DFT results

HISS gives H interstitial defect in a low-density amorphous InGaZnO₄ network (5.53 g cm⁻³) (number of atoms: 168, sample index: 5, Fermi level: CBM, reference: ½H₂) (remark: a learned potential made the glass; the activation energy is too high, to judge by measurements) a sum of the lowest formation energy and the long-range migration barrier, charge +1 of 0.59 eV. hybrid DFT (HSE06) gives H_i in a-In-Zn-O (In:Zn = 1:1) (number of atoms: 162, sample index: 1, Fermi level: CBM, reference: ½H₂) (remark: a learned potential made the glass; the activation energy is too high, to judge by measurements) a sum of the lowest formation energy and the long-range migration barrier, charge +1 of -0.05 eV. DFT (r2SCAN) predicts that H at an interstitial site in amorphous In-Ga-Mg oxide (In:Ga:Mg = 1:1:1 at. ratio) (number of atoms: 154, sample index: 4, Fermi level: CBM, reference: ½H₂) (remark: a learned potential made the glass; the activation energy is too high, to judge by measurements on In-Ga-Zn oxides) has a sum of the lowest formation energy and the long-range migration barrier, charge +1 of 0.51 eV. hybrid DFT (HSE06) predicts that H at an interstitial site in amorphous In-Sn-Zn oxide (In:Sn:Zn = 1:1:1 at. ratio) (number of atoms: 150, sample index: 5, Fermi level: CBM, reference: ½H₂) (remark: a learned potential made the glass; the activation energy is too high, to judge by measurements on In-Ga-Zn oxides) has a sum of the lowest formation energy and the long-range migration barrier, charge +1 of 0.05 eV. hybrid DFT (HSE06) predicts that H at an interstitial site in amorphous In-Hf-Zn oxide (In:Hf:Zn = 3:1:2 at. ratio) (number of atoms: 145, sample index: 1, Fermi level: CBM, reference: ½H₂) (remark: a learned potential made the glass; the activation energy is too high, to judge by measurements on In-Ga-Zn oxides) has a sum of the lowest formation energy and the long-range migration barrier, charge +1 of 0.37 eV. DFT (r2SCAN) predicts that H_i in a-Sn-Zn-O (Sn:Zn = 1:2) (number of atoms: 154, sample index: 2, Fermi level: CBM, reference: ½H₂) (remark: a learned potential made the glass; the activation energy is too high, to judge by measurements on In-Ga-Zn oxides) has a sum of the lowest formation energy and the long-range migration barrier, charge +1 of -0.13 eV. DFT (r2SCAN) predicts that interstitial H in amorphous In-Ga-Zn oxide (In:Ga:Zn = 1:4:1) (174-atom sample no. 7, Fermi level at the conduction band minimum, against ½H2) (remark: a learned potential made the glass; the activation energy is too high, to judge by measurements) has a sum of the lowest formation energy and the long-range migration barrier, charge +1 of 0.39 eV. DD-PBE0 gives interstitial H in amorphous In2O3 (in cells of 150 atoms) (150-atom sample no. 3, Fermi level at the conduction band minimum, against ½H2) (remark: a learned potential made the glass; the activation energy is too high, to judge by measurements on In-Ga-Zn oxides) a sum of the lowest formation energy and the long-range migration barrier, charge +1 of -0.14 eV. HSE06 (relaxed in HSE06) predicts that H_i in a-In-Si-O (In:Si = 14:1) (number of atoms: 152, sample index: 5, Fermi level: CBM, reference: ½H₂) (remark: a learned potential made the glass; the activation energy is too high, to judge by measurements on In-Ga-Zn oxides) has a sum of the lowest formation energy and the long-range migration barrier, charge +1 of -0.26 eV. HISS gives H_i in a-In-Zn-O (In:Zn = 5:1) (mean over samples, EF = Ec, versus ½H₂) (remark: a learned potential made the glass; the activation energy is too high, to judge by measurements; some of HISS's saddles weren't converged) a sum of the lowest formation energy and the long-range migration barrier, charge +1 of 0.00 eV. DFT (r2SCAN) predicts that interstitial H in amorphous In-Sn-Zn oxide (In:Sn:Zn = 3:1:2) (145-atom sample no. 5, Fermi level at the conduction band minimum, against ½H2) (remark: a learned potential made the glass; the activation energy is too high, to judge by measurements on In-Ga-Zn oxides) has a sum of the lowest formation energy and the long-range migration barrier, charge +1 of -0.40 eV. DD-PBE0 gives H_i in a-In-Sn-O (In:Sn = 5:1) (number of atoms: 155, sample index: 1, Fermi level: CBM, reference: ½H₂) (remark: a learned potential made the glass; the activation energy is too high, to judge by measurements on In-Ga-Zn oxides) a sum of the lowest formation energy and the long-range migration barrier, charge +1 of -0.12 eV. HSE06 (relaxed in HSE06) gives H_i in a-In-Ga-O (In:Ga = 1:2) (number of atoms: 180, sample index: 2, Fermi level: CBM, reference: ½H₂) (remark: a learned potential made the glass; the activation energy is too high, to judge by measurements) a sum of the lowest formation energy and the long-range migration barrier, charge +1 of 0.45 eV. DD-PBE0 predicts that H at an interstitial site in amorphous In-Al-Zn oxide (In:Al:Zn = 3:1:2 at. ratio) (number of atoms: 154, sample index: 3, Fermi level: CBM, reference: ½H₂) (remark: a learned potential made the glass; the activation energy is too high, to judge by measurements on In-Ga-Zn oxides) has a sum of the lowest formation energy and the long-range migration barrier, charge +1 of 0.70 eV. DFT (r2SCAN) predicts that H_i in a-Sn-Zn-O (Sn:Zn = 1:1) (mean over samples, EF = Ec, versus ½H₂) (remark: a learned potential made the glass; the activation energy is too high, to judge by measurements on In-Ga-Zn oxides) has a sum of the lowest formation energy and the long-range migration barrier, charge +1 of -0.18 eV. DFT (r2SCAN) predicts that H_i in a-In-Ti-O (In:Ti = 5:1) (mean over samples, EF = Ec, versus ½H₂) (remark: a learned potential made the glass; the activation energy is too high, to judge by measurements on In-Ga-Zn oxides) has a sum of the lowest formation energy and the long-range migration barrier, charge +1 of 0.14 eV.